Calculated properties

Crystal; Case; Functional; Remark; Average Bi nearest-neighbor distance [Å]; Bi offset from the regular lattice position [Å]; Average bond length of the replaced host atom before doping [Å]
As-site-doped GaAs (F-43m) with 3.4×10²⁰ Bi atoms per cm³ (1.56% of that sublattice); periodic array of neutral dopants, at the undoped r2SCAN lattice, site symmetry -43m; r²SCAN; not checked against measurements; 2.634; 0.00; 2.454
Si-site-doped SiGe (F-43m) with 3.7×10²⁰ Bi atoms per cm³ (1.56% of that sublattice); ordered alloy, periodic array of neutral dopants, at the undoped r2SCAN lattice, site symmetry -43m; r²SCAN; not checked against measurements; 2.675; 0.00; 2.402